{"formula": "AuSnSb₂", "sg": "Cmmm", "case": "under 0.5 GPa", "xc": "HSE06", "volume [Å³/atom]": 25}
{"formula": "YAgAs", "sg": "P6₃/mmc", "xc": "TPSS", "volume [Å³/atom]": 21}
{"formula": "HfZr₅N₆", "sg": "P-6m2", "xc": "HSE06", "volume [Å³/atom]": 12}
{"formula": "Zn₆S₃Se₂Te", "sg": "P-4m2", "xc": "GGA-PBEsol", "volume [Å³/atom]": 22}
{"formula": "ordered Ba₀.₅Sr₀.₅AgGa₃", "sg": "Amm2", "xc": "HISS", "volume [Å³/atom]": 22}
{"formula": "Mn₂Ge", "sg": "P6₃/mmc", "case": "under biaxial strain of +1% in the (0001) plane", "xc": "r2SCAN+rVV10", "volume [Å³/atom]": 14}
{"formula": "wolframite-type nickel molybdate", "case": "under biaxial strain of -2% in the (001) plane", "xc": "HSE06", "remark": "not the ground state", "volume [Å³/atom]": 10}
{"formula": "SbS₂", "sg": "C2/m", "xc": "HSE06+D3(BJ)", "volume [Å³/atom]": 22}